Calculated properties

compound & symmetry & system & method & remark & result \\
\hline
lanthanum- and scandium-doped Pca2_1 ZrO$_{2}$ with the two dopants on 6.25% and 6.25% of the cation sites respectively and 3.12% of the O sites vacant for charge compensation & - & at zero stress, single quasirandom Zr$_{28}$La$_{2}$Sc$_{2}$O$_{62}$ supercell without domain walls, tensor axes: 1 long axis, 3 along P (P = 0 in fluorite) & DFT-HSE06 & not checked against measurements; a more distorted form of the stress-free polar phase is lower & second-order elastic constant C11 311 GPa; second-order elastic constant C22 358 GPa; second-order elastic constant C33 369 GPa; second-order elastic constant C23 124 GPa; second-order elastic constant C13 99 GPa; second-order elastic constant C12 123 GPa \\
single Y atom adsorbed on clean TiN(100) & - & - & transition-state theory on r2SCAN+rVV10 & this method missed its lab check on barriers; the program warned about an electronic state & jump rate per path along the easiest diffusion direction at 25 °C 1.9e+08 s⁻¹; jump rate per path along the easiest diffusion direction at 100 °C 1.1e+09 s⁻¹; jump rate per path along the easiest diffusion direction at 250 °C 8.1e+09 s⁻¹; jump rate per path along the easiest diffusion direction at 400 °C 2.5e+10 s⁻¹ \\
reaction Ir(EtCp)(CO)2* → Ir(CO)2* + (EtCp)* on Ir(111) precovered with 1.9 (EtCp) per nm² & - & surface cell area 1.61 nm² & harmonic transition-state theory on r2SCAN+rVV10//rev-vdW-DF2 & the same calculation in rev-vdW-DF2 missed its lab check on clean surfaces' barriers; an adsorbate's ring lies on the surface, and has nearly left its metal; the barrier may be too high, as the path starts above the reactants' lowest state; may be too fast, as any rise to the separated fragments isn't counted & log10 of the forward rate constant in s⁻¹ at 200 °C 5.6; log10 of the forward rate constant in s⁻¹ at 300 °C 7.0; log10 of the forward rate constant in s⁻¹ at 400 °C 7.9 \\
rutile titanium(IV) oxide & P4$_{2}$/mnm, No. 136 & Fe atom occupying a Ti lattice site, total magnetic moment 4 μB for q = 0 and 5 μB for q = -1 & DFT-HSE06 & depends on the cell's size; the host also self-traps holes; from an extrapolated curve; such barriers missed their lab check, and real ones can be far lower & height of the crossing point above the initial-state minimum in the configuration coordinate diagram, hole capture at q = -1 0.06 eV; nonradiative hole capture barrier in the Marcus approximation, charge state -1 before capture 0.07 eV \\
PtS$_{2}$(1L)/Ga$_{2}$Te$_{3}$(1L) stack (polar Ga$_{2}$Te$_{3}$, α-In$_{2}$Se$_{3}$ prototype) & - & 30°-twisted 2×2-on-√3×√3 heterostructure, misfit strain in the polar layer, its tetrahedral side in contact, its dipole directed toward PtS$_{2}$ & HSE06-D3(BJ) on r2SCAN+rVV10 geometries & not checked against measurements & change in electrostatic potential from the vacuum below to the vacuum above 0.784 V \\
a-SiO$_{2}$ surface at a coverage of 4.1 OH/nm² & - & band of the Si-O stretch of OH bonded to Si (the lower in wavenumber of 2 such; one mode per cell) at the reacting site before the step O-H* + O-Hf(C5H5)(NMe2)2* → (O)2Hf(C5H5)(NMe2)* + HNMe2 (earlier: HfCp(NMe2)3 binds at O-H and loses NMe2 as HNMe2), cell area 1.5 nm² & DFT-PBEsol & such values missed their lab check in r2SCAN+rVV10; one small patch, and a learned potential made the glass & harmonic frequency 907 cm^-1 \\
protonolysis reaction WO(CH$_{3}$O)F$_{3}$(g) + CH$_{3}$OH(g) → WO(CH$_{3}$O)$_{2}$F$_{2}$(g) + HF(g) & - & - & transition-state theory with Eckart tunneling on PW6B95-D3(BJ)//ωB97X-D3(BJ) & the same calculation in ωB97M-V missed its lab check on rates; overstated, as the saddle lies below the reactants & base-10 logarithm of the limiting high-pressure rate constant k$_{∞}$ in cm³ molecule⁻¹ s⁻¹ at 100 °C -15.1; base-10 logarithm of the limiting high-pressure rate constant k$_{∞}$ in cm³ molecule⁻¹ s⁻¹ at 200 °C -15.1; base-10 logarithm of the limiting high-pressure rate constant k$_{∞}$ in cm³ molecule⁻¹ s⁻¹ at 300 °C -15.1; base-10 logarithm of the limiting high-pressure rate constant k$_{∞}$ in cm³ molecule⁻¹ s⁻¹ at 400 °C -15.0 \\
clean Al(111) surface & - & band of the wag of CH2 bonded to C and Ru (2 modes per cell) at the reacting site after the step Ru(dmbd)(CO)3 → Ru(dmbd)(CO)2* + CO* (dmbd = 2,3-dimethylbutadiene), cell area 1.1 nm² & r2SCAN+rVV10 & not checked against measurements; the product may have lower forms & integrated IR absorption intensity per cell, polarised along the surface normal 0.7 km/mol \\
a shorted capacitor of wurtzite Al0.67Sc0.33N (0001) on Ti-ended TiN(111) and under W(110) & - & 8 cation planes thick, ordered alloy with zigzag chains of the rarer cation, rock-salt TiN and bcc W strained to fit the film, abrupt single-domain model, polarized toward the top interface & HSE06 band edges on the r2SCAN+rVV10 line-up & this method missed its lab check; the bottom electrode is strained by up to 5.6% & electron SBH at the interface on the tail side of the polarization vector 1.03 eV; n-type SBH (polarization into the interface) 1.85 eV; hole barrier height for polarization directed away from the interface 3.26 eV; Φ$_{p}$ (P pointing toward the interface) 2.44 eV \\
Al on In's site near the interface of amorphous Al2O3 on amorphous In3GaZn2O8 & - & 2.3 Å into the amorphous In3GaZn2O8 from interface 1, at a site bonded to 5 O & DFT-HSE06 & one site in one model; this method missed its lab check & one third of the trace of the 17O hyperfine tensor A, atom with the most spin, charge state +1 -70.0 MHz \\
reaction CuCl* + Al* → AlCl* + Cu* on Al/Cu-terminated η2-CuAl(001) (axes b < c < a) & - & - & optB88-vdW//rev-vdW-DF2 & this method puts whole depositions too far uphill & reaction energy with each species adsorbed separately 0.30 eV \\
the reaction WCl5(g) + 5/2 HCHO(g) → W(s) + 5/2 CO(g) + 5 HCl(g) & - & - & RPBE//rev-vdW-DF2 & this method missed its lab check, putting depositions too far uphill & ΔE$_{rxn}$ (electronic) 1.41 eV; free energy change of the reaction at 200 °C, 1 bar of each gas -1.51 eV; free energy change of the reaction at 300 °C, 1 bar of each gas -2.03 eV; free energy change of the reaction at 400 °C, 1 bar of each gas -2.55 eV \\
the gas-phase dissociative ionization e⁻ + AlMe(NMe2)2 → Al(NMe2)2⁺ + CH3 + 2 e⁻ & - & - & CCSD(T)//ωB97X-D3(BJ) & not checked against measurements & minimum energy thermochemically required for the reaction at 0 K 9.87 eV \\
Langmuir–Hinshelwood step Ni(CH$_{2}$CHCH$_{2}$)* + H* → Ni* + CH$_{3}$CHCH$_{2}$* on Al-terminated Ni$_{2}$Al$_{3}$(10$\bar{1}$1) & - & - & rev-vdW-DF2 & this method missed its lab check; the surface itself rearranges; the saddle is only one stage's, and another may be higher; DFT didn't follow the whole path & activation energy E$_{a}$ (reference: reactants adsorbed separately) 1.30 eV \\
amorphous mixed oxide of indium, gallium and zinc in the atomic proportions 1:4:1 & - & O atom (bonded to 2 In and 1 Ga; 3.85 Å from the defect) at interstitial H (charge +1; as a hydroxyl; nearest metals Ga at 2.4 Å, Zn at 2.5 Å, Ga at 3.1 Å, Ga at 3.2 Å and Ga at 3.3 Å) & DFT-r2SCAN & such values missed their lab check; a learned potential made the glass; includes a lasting rearrangement of the glass & ¹⁷O quadrupole coupling C_Q (eQV_zz/h) 5.14 MHz; quadrupolar asymmetry 0.54 \\
clean Cu(111) surface & - & band of the scissor of CH2 bonded to C and S (one mode per cell) at the reacting site after the step EtSH → SEt* + H* (EtSH dissociates at a bond to H), cell area 0.9 nm² & rev-vdW-DF2 & not checked against measurements; the product may have lower forms & integrated IR absorption intensity per cell, polarised along the surface normal 0.2 km/mol \\